Simulation summary

[r2SCAN+rVV10 with HSE06 band edges] Sn(100) on BaO(110): barrier height Φ_Bn = 0.52 eV